DFT results

| compound | symmetry | case | theory | lowest of the three local vibrational mode energies of I (host atoms fixed) [meV] | second-lowest of the three local vibrational mode energies of I (host atoms fixed) [meV] | highest vibrational mode energy ħω of I (host atoms fixed) [meV] |
|---|---|---|---|---|---|---|
| tetragonal copper dialuminide | No. 140 | iodine interstitial, competing low-energy geometry, I_Al plus the kicked-out Al in an off-lattice position, I coordination: 4 Cu + 12 Al, d(I–nearest ideal Al site) = 0.18 Å | r²SCAN | 11 | 13 | 13 |